Simulation summary

β-trisilicon tetranitride, input structure in space group P63/m / PET-OMAD-S (machine-learned potential) / bulk modulus: 236 GPa; vs measured: bulk modulus 220 GPa (β, ceramic, isotropic polycrystal)
AgF5Li4 in C2/m, monoclinic, biaxially strained by +1.5% in the (001) plane / PBE / volume: 11 Å³ per atom